{"formula": "the aqueous equilibrium [Hg(C2H3O2)(H2O)3]⁺ + C2H3O2⁻ ⇌ [Hg(C2H3O2)2(H2O)2] + H2O", "case": "ligand, in any protonation state: acetate", "xc": "DLPNO-CCSD(T)/CBS//B3LYP-D4 plus ωB97M-V/SMD solvation with no outer waters", "remark": "the same calculation in ωB97M-V/SMD missed its lab check; the method's mean absolute error on like measurements is 9.5 log units", "log10 of the stability constant at 25 °C": 12.2}
{"formula": "aqueous-phase ligand exchange equilibrium [In(C3H4N2)2(H2O)4]³⁺ + C3H4N2 ⇄ [In(C3H4N2)3(H2O)3]³⁺ + H2O", "case": "ligand, in any protonation state: imidazole", "xc": "PBE0-D3(BJ)/SMD//B3LYP-D4 with 12 explicit outer waters", "remark": "the same calculation in ωB97M-V/SMD missed its lab check; the method's mean absolute error on like measurements is 3.3 log units", "log10 of the stability constant at 25 °C": 2.5}
{"formula": "aqueous-phase ligand exchange equilibrium [Bi(C2H8N2)(H2O)5]³⁺ + C2H8N2 ⇄ [Bi(C2H8N2)2(H2O)4]³⁺ + H2O", "case": "ligand, in any protonation state: ethylenediamine", "xc": "ωB97M-V/SMD//B3LYP-D4 with 12 explicit outer waters", "remark": "this method missed its lab check; the method's mean absolute error on like measurements is 2.5 log units; a structure keeps a stray imaginary mode", "log10 of the stability constant at 25 °C": 7.9, "standard-state reaction Gibbs free energy (25 °C) [kJ/mol]": -45.1}
{"formula": "C2H2N3⁻ binding to [Rh(H2O)6]³⁺ in water (giving [Rh(C2H3N3)(OH)(H2O)4]²⁺ + H2O)", "case": "ligand, in any protonation state: 1,2,4-triazole", "xc": "ωB97M-V/SMD//B3LYP-D4 with 12 explicit outer waters", "remark": "this method missed its lab check; the method's mean absolute error on like measurements is 2.5 log units", "log10 of the stability constant at 25 °C": 16.5, "standard-state reaction Gibbs free energy (25 °C) [kJ/mol]": -94.2}
{"formula": "C3H3N2⁻ binding to [Ir(H2O)6]³⁺ in water (giving [Ir(C3H4N2)(OH)(H2O)4]²⁺ + H2O)", "case": "ligand, in any protonation state: imidazole", "xc": "ωB97M-V/SMD//B3LYP-D4 with 12 explicit outer waters plus a DLPNO-CCSD(T) correction found without them", "remark": "the same calculation in ωB97M-V/SMD missed its lab check; the method's mean absolute error on like measurements is 2.3 log units", "log10 of the stability constant at 25 °C": 26.7}
{"formula": "aqueous-phase ligand exchange equilibrium [Rh(NH3)3(H2O)3]³⁺ + NH3 ⇄ [Rh(NH3)4(H2O)2]³⁺ + H2O", "xc": "ωB97M-V/SMD//B3LYP-D4 with no outer waters", "remark": "this method missed its lab check; the method's mean absolute error on like measurements is 9.3 log units", "log10 of the stability constant at 25 °C": 11.0, "standard-state reaction Gibbs free energy (25 °C) [kJ/mol]": -62.8}
{"formula": "the aqueous equilibrium [Ba(H2O)9]²⁺ + Br⁻ ⇌ [BaBr(H2O)8]⁺ + H2O", "xc": "r²SCAN-D4/SMD//B3LYP-D4 with 12 explicit outer waters", "remark": "the same calculation in ωB97M-V/SMD missed its lab check; the method's mean absolute error on like measurements is 2.9 log units", "log10 of the stability constant at 25 °C": -0.8}
{"formula": "aqueous-phase ligand exchange equilibrium [Co(C3H4N2)(H2O)5]³⁺ + C3H4N2 ⇄ [Co(C3H4N2)2(H2O)4]³⁺ + H2O", "case": "ligand, in any protonation state: pyrazole", "xc": "PBE0-D3(BJ)/SMD//B3LYP-D4 with no outer waters", "remark": "the same calculation in ωB97M-V/SMD missed its lab check; the method's mean absolute error on like measurements is 10.0 log units", "log10 of the stability constant at 25 °C": 7.9}
{"formula": "solution-phase equilibrium C2H8N2 + [Ru(C2H8N2)(H2O)4]²⁺ ⇌ [Ru(C2H8N2)2(H2O)2]²⁺ + 2 H2O (solvent: water)", "case": "ligand, in any protonation state: ethylenediamine", "xc": "ωB97M-V/SMD//B3LYP-D4 with 12 explicit outer waters plus a DLPNO-CCSD(T) correction found without them", "remark": "the same calculation in ωB97M-V/SMD missed its lab check; the method's mean absolute error on like measurements is 2.3 log units; a structure keeps a stray imaginary mode", "log10 of the stability constant at 25 °C": 19.5}
{"formula": "the aqueous equilibrium [Co(C3H2O4)(H2O)4]⁺ + C3H2O4²⁻ ⇌ [Co(C3H2O4)2(H2O)2]⁻ + 2 H2O", "case": "ligand, in any protonation state: malonate", "xc": "ωB97M-V/SMD//B3LYP-D4 with no outer waters", "remark": "this method missed its lab check; the method's mean absolute error on like measurements is 9.3 log units", "log10 of the stability constant at 25 °C": 21.9, "standard-state reaction Gibbs free energy (25 °C) [kJ/mol]": -125.2}
{"formula": "aqueous-phase ligand exchange [Sn(C6H4O2)(H2O)2] + C6H4O2²⁻ → [Sn(C6H4O2)2]²⁻ + 2 H2O", "case": "ligand, in any protonation state: catecholate", "xc": "PBE0-D3(BJ)/SMD//B3LYP-D4 with no outer waters", "remark": "the same calculation in ωB97M-V/SMD missed its lab check; the method's mean absolute error on like measurements is 10.0 log units", "log10 of the stability constant at 25 °C": 19.6}
{"formula": "CN⁻ binding to [In(H2O)6]³⁺ in water (giving [In(CN)(H2O)5]²⁺ + H2O)", "case": "ligand, in any protonation state: cyanide", "xc": "r²SCAN-D4/SMD//B3LYP-D4 with no outer waters", "remark": "the same calculation in ωB97M-V/SMD missed its lab check; the method's mean absolute error on like measurements is 10.1 log units", "log10 of the stability constant at 25 °C": 15.9}
{"formula": "reaction [La(C6H4O2)(H2O)7]⁺ + C6H4O2²⁻ ⇌ [La(C6H4O2)2(H2O)5]⁻ + 2 H2O in aqueous solution", "case": "ligand, in any protonation state: catecholate", "xc": "PBE0-D3(BJ)/SMD//B3LYP-D4 with no outer waters", "remark": "the same calculation in ωB97M-V/SMD missed its lab check; the method's mean absolute error on like measurements is 10.0 log units", "log10 of the stability constant at 25 °C": 15.5}